Computed values

* one HCl molecule on free-standing monolayer h-BN with a triangular 16-atom hole (ten B and six N) whose 12 rim atoms are replaced by O, the relaxed defect's two sides differ, and one is called the upper: r2SCAN+rVV10 (remark: r2SCAN+rVV10 missed its lab check on the few such cases measured; only a gas that has settled in a well meets a barrier) potential energy at the permeation saddle point relative to infinite gas–sheet separation -0.212 eV